Crystal  Case  Method  Remark  P_Ir–V_Ir pair migration barrier along [-101] [eV]  P_Ir–V_Ir pair migration barrier along [1-21] [eV]  E_m(P_i) along [-101], interstitial or interstitialcy [eV]  E_m(P_i) along [1-21], interstitial or interstitialcy [eV]
P diffusion along the coincidence interface of Ir(111) with N-terminated TiN(111)  matched at 16:13 surface cells, rotated by 13.9°, TiN strained by 0.8% and 0.8%  r2SCAN meta-GGA  this method missed its lab check; an idealized interface  2.28  2.28  1.49  1.49